Within DFT (r2SCAN), ZnAlON (Pmc21) is found to have a calculated density of 4.61 g/cm³, an energy relative to competing phases of -10 meV atom⁻¹ and an E_coh per atom of 4.87 eV/atom. Within DFT (r2SCAN), Ir7TcN16 (P1) is found to have a calculated density of 12.53 g/cm³, an energy relative to competing phases of 346 meV atom⁻¹ and an E_coh per atom of 5.22 eV/atom. Within r²SCAN+rVV10, Al2SbAs (I-42d) is found to have a calculated density of 4.04 g/cm³, an energy relative to competing phases of 18 meV atom⁻¹ and an E_coh per atom of 3.74 eV/atom. Within r²SCAN+U, ScWO4 (Cmmm) is found to have a calculated density of 6.93 g/cm³ and an energy relative to competing phases of -14 meV atom⁻¹.